| Formula | System | Theory | Remark | Kinetic energy of the slab (at 279 fs) [eV] | Kinetic energy of the slab (at 447 fs) [eV] |
|---|---|---|---|---|---|
| Br-terminated Si(100)-(2×1) (one Br per dimer atom) | one impact of a neutral 5 eV Cl atom, straight down the normal, aimed 0.93 Å off the Br atom sitting 2.1 Å above the top and 0.70 Å off the Si atom at the top, slab at 0 K, depth measured downward from the host's highest atom, negative above | r2SCAN molecular dynamics | one trajectory, not a mean | 1.52 | 1.49 |